- hexagonal Tl5Pb3Cl12 (P-62m, #189): r2SCAN+rVV10 average volume per atom 29.8 Å³ per atom
- Ti3TaAl2 (P-3m1): r²SCAN magnitude of the Al quadrupole coupling constant 2.58 MHz, highest NQR transition frequency for Al 0.773 MHz
- tetragonal MgIn2Sn (P4mm, #99): r²SCAN color coordinate L* 95, CIE 1976 a* coordinate 0.00, CIE b* 0.00, CIE 1976 a,b chroma 0.00
- orthorhombic Sc3GaO6 (Cmc21, #36): r²SCAN effective hole mass parallel to a 0.65 m_0, hole effective mass along b 3.7 m_0, effective mass of holes in the c direction 4.4 m_0
- trigonal Ba3ScSb2O9 (P-3m1, #164): r²SCAN unscreened Drude plasma frequency ħω_p 2.06 eV, minimum principal-axis bare plasma energy ħω_p,min 0.78 eV, energy of the lowest plasmon mode 1.11 eV, interband transition threshold 1.73 eV, transparency window width above the plasmon energy 0.62 eV, solar energy absorption of an opaque layer 81 %
- monoclinic YAl3N4 (Cm, #8): r2SCAN shifted to the HSE06 gap direct-transition absorption onset at α = 1 × 10⁴ cm⁻¹ 4.35 eV, calculated E_onset − E_g 0.64 eV, direct-transition absorption onset at α = 10 × 10⁴ cm⁻¹ 5.00 eV, absorption coefficient at 589 nm from direct transitions 0.00 per μm, theoretical maximum power conversion efficiency of a 0.5 μm thick solar cell from direct absorption 0.0 %
- orthorhombic lead fluoroberyllate (Pnma, #62): r2SCAN+rVV10 Pb 6s orbital occupancy per atom 1.8, Pb 6s-band center vs. VBM (occupied states) -3.61 eV, Pb 6p orbital occupancy per atom 0.6, Pb 6p-band center vs. VBM (occupied states) -3.05 eV, F 2p orbital occupancy per atom 5.6, F 2p-band center vs. VBM (occupied states) -2.28 eV
- monoclinic C4H4BrN2NaO3 (C2/c, #15): r2SCAN+rVV10 effective electron mass in the b direction 11 m_0, electron mass 5° off the [101] direction 13 m_0, electron mass 5° off the [10−1] direction 22 m_0
- hexagonal CsYSe2 (P63/mmc, #194): r2SCAN+rVV10 average volume per atom 31.9 Å³ per atom
- monoclinic Sn3Se2Cl2 (C2/m, #12): r2SCAN+rVV10 density of states effective mass of holes 0.95 m_0, 300 K effective density of valence-band states N_V 2.3e+19 per cm³, valence-band separation E_v1 − E_v2 0.76 eV
- LiTl2U2S6 (C2/m): r2SCAN+rVV10 average volume per atom 27.3 Å³ per atom
- hexagonal La2PtCuGe2 (P-6m2, #187): r²SCAN unscreened Drude plasma frequency ħω_p 3.04 eV, minimum principal-axis bare plasma energy ħω_p,min 0.92 eV, energy of the lowest plasmon mode 13.41 eV, plasmonic quality factor −ε_1/ε_2 at 633 nm 0.42, solar energy absorption of an opaque layer 47 %, fraction of daylight transmitted by a 10-nm-thick film 49 %